| compound | symmetry | system | theory | remark | result |
|---|---|---|---|---|---|
| aluminium nitride (AlN) | - | Al-site Ga next to Al-site Li (Ga_Al–Li_Al), charge 0, spin 1, about Cs symmetry, nucleus: N with 3 Al at 1.89 to 1.92 Å and 1 Li at 2.21 Å, with the most spin | r2SCAN on HSE06 geometries | in a test radical the isotropic part was over 25% off the all-electron value | ¹⁴N Fermi contact hyperfine constant 20.1 MHz; ¹⁴N anisotropic hyperfine constant b (A∥ = a + 2b) 16.4 MHz |
| c-boron nitride | - | B-site C next to N-site C (C_B–C_N), charge +1, spin 1/2, about Cs symmetry, nucleus: N with 4 B at 1.55 to 1.59 Å, 2.52 Å from the atom with the most spin, mean of 2 alike | DD-PBE0 on HSE06 geometries | - | ¹⁴N Fermi contact hyperfine constant 5.19 MHz; ¹⁴N anisotropic hyperfine constant b (A∥ = a + 2b) 3.59 MHz; ¹⁴N nuclear quadrupole coupling constant 0.44 MHz; local spin population from Voronoi analysis 0.056 electrons |
| gallium mononitride (GaN) | - | Ga-site Li next to N-site O (Li_Ga–O_N), charge 0, spin 1/2, about Cs symmetry, nucleus: N with 4 Ga at 1.95 to 1.96 Å, 2.99 Å from the atom with the most spin, mean of 2 alike | r2SCAN on HSE06 geometries | in a test radical the isotropic part was over 25% off the all-electron value | ¹⁴N Fermi contact hyperfine constant 4.61 MHz; ¹⁴N anisotropic hyperfine constant b (A∥ = a + 2b) 2.80 MHz |
| β-Si3N4 | P63/m | interstitial Ag, charge -2, spin 1/2, about Cs symmetry, nucleus: N with 3 Si at 1.67 to 1.74 Å, 3.98 Å from the atom with the most spin | PBEsol on HSE06 geometries | this charge is never the stable one | ¹⁴N Fermi contact hyperfine constant 6.67 MHz; ¹⁴N anisotropic hyperfine constant b (A∥ = a + 2b) 0.60 MHz; ¹⁴N nuclear quadrupole coupling constant -1.37 MHz; local spin population from Voronoi analysis 0.012 electrons |